DFT results

| Crystal | Symmetry | Functional | Refractive index | Optical anisotropy Δn |
|---|---|---|---|---|
| NbO3CN | Cm | r2SCAN, of the electrons alone | 1.952 | 0.342 |
| Pb2Cs3F7 | C2/c | r2SCAN, of the electrons alone, at long wavelengths | 1.617 | 0.020 |
| TaNaO3 | R-3 | r2SCAN, of the electrons alone, at long wavelengths | 1.872 | 0.318 |
| CuAgBaS2 | I-4m2 | r2SCAN, of the electrons alone, at long wavelengths | 2.714 | 0.069 |